hafnium titanate (HfTiO4) [Pnc2, No. 30], point defect Ti_i (q = 0), 24-atom host supercell by HSE06 => computed largest gap near EF 2.812 eV, computed E_LUMO − E_HOMO 0.963 eV, total spin magnetic moment of the cell 0.000 μ_B, largest atomic spin magnetic moment 0.574 μ_B; vs experiment: HfTiO4 (orthorhombic, Pbcn): optical gap = 3.42 eV (film, annealed, indirect allowed transition, XPS Hf:Ti 0.38:0.62, optical absorption)
Sc6Te5BrS6 [P-1, No. 2], widely separated impurity pair by HSE06 => density of states N(E) averaged over approximately EF ± 0.4 eV 0.206 states/eV per atom
Pt3PdSe8, point defect Va_Se (q = 0) (next to 1 Pd and 2 Pt) in a sheet, 48-atom supercell, referenced to the pure elements by PET-OMat-S (machine-learned potential) => E_f 1.5 eV
Li7NbO6 [R3, No. 146], point defect Va_Li (q = 0) (site 3 of 3), 28-atom supercell, referenced to the pure elements by PBEsol => E_f 4.2 eV
MgBi2Te4 [R-3m, No. 166], 2D sheet, 1 ML by LDA (remark: doubtful: it includes the strain energy of another functional's geometry) => E_f -0.4 eV/atom
Fe2Co (11-20) surface [P-6m2, No. 187], 7.3 Å slab by HSE06 (remark: doubtful: the cells may differ in a second way, such as a distortion that only some of them made, so their differences needn't come from the stated change) => WF 3.8 eV
RaSb2O6 [P-31m] by r2SCAN (remark: doubtful) => harmonic mean of the directional hole effective masses 1.930 mₑ
TaPd14Cu [P4/mmm, No. 123], point defect Va_Pd (q = 0) (site 3 of 5), 32-atom host supercell by r2SCAN => density of states N(E) averaged over approximately EF ± 0.4 eV 0.976 states/eV per atom
K2ThSnSe4 [P2/m, No. 10] by r2SCAN => a-axis length 7.616 Å, cell parameter along the b axis 4.365 Å, cell length c 7.932 Å
HfPt3S3Se5 [Cm, No. 8], point defect Va_S (q = 0) (site 3 of 3), 24-atom host supercell by r2SCAN+D3(BJ) => average outward movement of the atoms coordinating the defect site 0.289 Å, largest atomic shift in the host crystal 0.552 Å
beta-silver aluminate (100) surface, 13.4 Å slab by HSE06 => ionisation energy 6.1 eV
In4Ga3P6As [R3m, No. 160], point defect B_Ga (site 1 of 3), 1 out of 9 by r2SCAN => a-axis length 4.025 Å, cell length c 69.58 Å, doped-site bond distance d_avg, averaged over the 4 nearest neighbours 2.138 Å, ΔV_atom/V_atom -2.020 %
Ti3FeAl3Si2 [P31m, No. 157], point defect Va_Si (q = 0), 27-atom host supercell by AM05 => density of states N(E) averaged over approximately EF ± 0.4 eV 0.803 states/eV per atom
Al2Si2O7, thin film exposing the (010) face, approximately 12 Å thick, indexed in the ordered unit cell, with Ga on the outermost Al sites by PBEsol => ionisation energy 7.4 eV
PdAu4Ag4 [I4/mmm] by PET-MAD-S 1.6 (machine-learned potential) => elastic constant C44 42.25 GPa, Poisson's ratio νH in the Hill approximation 0.376, longitudinal wave velocity of the polycrystalline aggregate 3.239 km/s, polycrystalline shear wave velocity 1.443 km/s, Debye temperature from elastic constants 187.4 K
La2C2O, thin film exposing the (010) face, approximately 9 Å thick, indexed in the ordered unit cell, with B on the outermost C sites by r2SCAN => density of states N(E) averaged over approximately EF ± 0.2 eV 0.295 states/eV per atom
Ni6ZnSn [P-6m2, No. 187], point defect Ag_Ni (site 2 of 2), 1 out of 18 by PBEsol => density of states N(E) averaged over approximately EF ± 0.4 eV 1.152 states/eV per atom, largest atomic spin magnetic moment 0.120 μ_B
Ni2In3Sn [Pn-3m] by HSE06 => E_f -0.2 eV/atom
SnSi5CGe5 [Pmm2], neutral Si vacancy (site 1 of 5), 48-atom cell by r2SCAN+SOC => density of states N(E) averaged over approximately EF ± 0.4 eV 0.191 states/eV per atom
MgSc2O [R3m, No. 160] by LDA (remark: doubtful: it includes the strain energy of another functional's geometry) => E_f -1.7 eV/atom
GaAl2As3 [P3m1, No. 156], point defect Va_As (q = 0) (next to 1 Al and 3 Ga), 24-atom supercell, referenced to the pure elements by PET-MAD-S 1.6 (machine-learned potential) => E_f 3.7 eV
bismuth monobromide (BiBr) [P-1, No. 2], point defect Pb_Bi (site 1 of 4), 1 out of 16 by SevenNet-l3i5 (machine-learned potential) (remark: doubtful: it includes the strain energy of another functional's geometry) => ΔE_sub -0.4 eV
HfTi2SiO8 [Imm2, No. 44], point defect Si_Ti (q = 0) (site 1 of 2), 48-atom supercell, referenced to the pure elements by LDA (remark: doubtful: it includes the strain energy of another functional's geometry) => E_f 1.8 eV
Cr2CuAgSbS6 [C2] by r2SCAN (remark: doubtful) => CBM effective mass 0.69 mₑ